First-principles data

| compound | case | functional | remark | thermodynamic threshold energy at 0 K [eV] |
|---|---|---|---|---|
| gas-phase dissociative ionization e⁻ + InF3(thf) → InF3 + THF⁺ + 2 e⁻ | thf: tetrahydrofuran | B2GP-PLYP-D3(BJ)//ωB97X-D3(BJ) | not checked against measurements | 10.73 |
| gas-phase ion-pair formation e⁻ + CuH(dmap) → Cu(dmap)⁺ + H⁻ + e⁻ | dmap: 1-dimethylamino-2-propoxo | ωB97M-V//ωB97X-D3(BJ) | not checked against measurements | 8.59 |
| gas-phase dissociative ionization e⁻ + ZnH(iPr) → Zn(iPr)⁺ + H + 2 e⁻ | - | CCSD(T)//ωB97X-D3(BJ) | not checked against measurements | 10.03 |
| gas-phase dissociative ionization e⁻ + MoCpCl(CO) → MoCp(CO)⁺ + Cl + 2 e⁻ | - | ωB97M-V//ωB97X-D3(BJ) | not checked against measurements | 10.89 |
| gas-phase dissociative ionization e⁻ + WOCl4(NCMe) → WCl4(NCMe) + O⁺ + 2 e⁻ | NCMe: acetonitrile | B2GP-PLYP-D3(BJ)//ωB97X-D3(BJ) | not checked against measurements | 19.75 |
| gas-phase dissociative ionization e⁻ + IrCp(NH3) → Ir(NH3)⁺ + Cp + 2 e⁻ | - | ωB97M-V//ωB97X-D3(BJ) | not checked against measurements | 10.22 |
| dissociative ionization of gaseous CFBr₂ into CBr₂ + F⁺ + 2 e⁻ by electron impact | - | CCSD(T)//ωB97X-D3(BJ) | not checked against measurements | 21.45 |
| gas-phase dissociative ionization e⁻ + ZrMe3 → ZrMe2 + CH3⁺ + 2 e⁻ | - | r2SCAN-D4//ωB97X-D3(BJ) | not checked against measurements; a ground state's spin is unsure | 13.13 |
| gas-phase dissociative electron attachment e⁻ + WOF4(OMe2) → WOF3(OMe2) + F⁻ | - | B2GP-PLYP-D3(BJ)//ωB97X-D3(BJ) | not checked against measurements | 1.84 |
| gas-phase dissociative ionization e⁻ + SnH3(iPr) → SnH2(iPr) + H⁺ + 2 e⁻ | - | PBE0-D3(BJ)//ωB97X-D3(BJ) | not checked against measurements | 16.72 |
| gas-phase dissociative ionization e⁻ + SiMe(OMe)3 → SiMe(OMe)2 + OCH3⁺ (rearranged) + 2 e⁻ | - | PBE0-D3(BJ)//ωB97X-D3(BJ) | not checked against measurements | 12.30 |
| gas-phase dissociative ionization e⁻ + ZnH(tBu) → Zn(tBu)⁺ + H + 2 e⁻ | - | ωB97M-V//ωB97X-D3(BJ) | not checked against measurements | 9.81 |
| the gas-phase dissociative ionization e⁻ + CuCp(NMe3) → Cu(NMe3) + Cp⁺ + 2 e⁻ | - | B2GP-PLYP-D3(BJ)//ωB97X-D3(BJ) | not checked against measurements | 11.57 |
| the gas-phase ion-pair formation e⁻ + GaH3(NCMe) → GaH3⁻ + MeCN⁺ + e⁻ | NCMe: acetonitrile | B2GP-PLYP-D3(BJ)//ωB97X-D3(BJ) | not checked against measurements | 12.46 |
| the gas-phase ion-pair formation e⁻ + Pd(allyl)(OH) → Pd(allyl)⁺ + OH⁻ + e⁻ | - | B2GP-PLYP-D3(BJ)//ωB97X-D3(BJ) | not checked against measurements | 8.00 |
| the gas-phase dissociative ionization e⁻ + GaMe2(OtBu) → GaMe(OtBu)⁺ + CH3 + 2 e⁻ | - | PBE0-D3(BJ)//ωB97X-D3(BJ) | not checked against measurements | 9.31 |
| gas-phase electron-impact dissociative ionization e + SiF(OH)₃ → SiF(OH)₂⁺ + OH + 2e | - | r2SCAN-D4//ωB97X-D3(BJ) | not checked against measurements | 13.19 |
| the gas-phase dissociative ionization e⁻ + PhCN → C7H4N⁺ (SMILES N#Cc1[c]cccc1) + H + 2 e⁻ | parent molecule: benzonitrile | PBE0-D3(BJ)//ωB97X-D3(BJ) | - | 13.77 |
| the gas-phase dissociative ionization e⁻ + CoCl(CO)3 → CoCl(CO)2⁺ + CO + 2 e⁻ | - | B2GP-PLYP-D3(BJ)//ωB97X-D3(BJ) | not checked against measurements; a ground state's spin is unsure | 10.07 |
| gas-phase dissociative ionization e⁻ + MoO2(NEt2) → MoO(NEt2) + O⁺ + 2 e⁻ | - | B2GP-PLYP-D3(BJ)//ωB97X-D3(BJ) | not checked against measurements | 20.52 |
| gas-phase ion-pair formation e⁻ + SeMe(vinyl) → Se(vinyl)⁻ + CH3⁺ + e⁻ | - | r2SCAN-D4//ωB97X-D3(BJ) | not checked against measurements | 10.53 |
| dissociative ionization of gaseous MoSF₄ into MoSF₃ + F⁺ + 2 e⁻ by electron impact | - | PBE0-D3(BJ)//ωB97X-D3(BJ) | not checked against measurements | 21.73 |
| gas-phase dissociative ionization e⁻ + ZnCl2(py) → ZnCl(py)⁺ + Cl + 2 e⁻ | py: pyridine | B2GP-PLYP-D3(BJ)//ωB97X-D3(BJ) | not checked against measurements | 10.26 |
| gas-phase dissociative ionization e⁻ + MeSH → CH3 + SH⁺ + 2 e⁻ | parent molecule: methanethiol | B2GP-PLYP-D3(BJ)//ωB97X-D3(BJ) | not checked against measurements | 13.31 |